NbSn2 (Fddd) was studied in DFT (PBE) (remark: doubtful: it includes the strain energy of another functional's geometry), where its formation energy from the elements equals -0.05 eV atom⁻¹.

MoPI (P63mc) was studied in PBE+D3(BJ), where its formation energy from the elements equals -0.14 eV atom⁻¹.

Within PET-OMAD-S+D3(BJ) (machine-learned potential), ScBiSb2Te6 (Cm) is found to have a formation energy from the elements of -0.40 eV atom⁻¹.

Mg3Zn2Cd3S8 (Pm) was studied in DFT (PBE) (remark: doubtful: it includes the strain energy of another functional's geometry), where its formation energy from the elements equals -0.95 eV atom⁻¹.

Within PET-OMat-S (machine-learned potential), NiCu5 (C2/m) is found to have a formation energy from the elements of 0.00 eV atom⁻¹.

GeSiN2O (Cm) was studied in DFT (PBE) (remark: doubtful: it includes the strain energy of another functional's geometry), where its formation energy from the elements equals -1.06 eV atom⁻¹.

Within MACE-MPA-0 (machine-learned potential), ordered Mg0.5Zn0.5Se (P63mc) is found to have a formation energy from the elements of -0.98 eV atom⁻¹.

When Gd2O3 (Ia-3) is measured, the formation enthalpy is -1826.9 kJ/mol (298.15 K). C-type Gd2O3 was studied in DFT (PBEsol), where its formation energy from the elements equals -3.54 eV atom⁻¹.

Ge2Si5C (I-4) was studied in DFT (PBEsol) (remark: doubtful: it includes the strain energy of another functional's geometry), where its formation energy from the elements equals 0.09 eV atom⁻¹.

NiCuSe2S2 (P2/m) was studied in SevenNet-l3i5 (machine-learned potential), where its formation energy from the elements equals -0.15 eV atom⁻¹.

Within rev-vdW-DF2, HfZrN2Cl2 (C2/m) (remark: doubtful: it includes the strain energy of another functional's geometry) is found to have a formation energy from the elements of -2.10 eV atom⁻¹.

Within MACE-MPA-0+D3(BJ) (machine-learned potential), Hf2N2O (Cm) is found to have a formation energy from the elements of -2.36 eV atom⁻¹.